DFT results

1. Pt<sub>3</sub>Ge [Imma]: DFT (r2SCAN) cell volume per atom 15.3 Å³ per atom